formula; system; theory; effective coordination number (ECN) of Lu; average bond distance of Lu to its bonded neighbors [Å]; effective coordination number (ECN) of Zr; average bond distance of Zr to its bonded neighbors [Å]; effective coordination number (ECN) of Nb; average bond distance of Nb to its bonded neighbors [Å]
polar orthorhombic (Pca21) ZrO2 with Lu on 12.5% of the cation sites and Nb on 12.5% of the cation sites; stress-free, one quasi-random Zr24Lu4Nb4O64 cell; r2SCAN+rVV10; 6.7; 2.227; 6.7; 2.144; 6.3; 2.036